HSE06@PBE gives Ge6TeSe5 (space group Cm) (+1.2% strain applied along the [001] axis) (remark: doubtful: the step to a band edge, which was taken from another method's bands, may not hold here) a calculated E_g of 0.38 eV.

r2SCAN gives Nb2TaN3 (space group C2/m) a lattice constant a of 13.73 angstrom, a b of 3.094 angstrom, a cell parameter along the c axis of 6.223 angstrom, a calculated density of 10.47 g/cm3, an avg. NN distance r_NN of 2.155 angstrom and a β angle of the conventional unit cell of 101.1 °.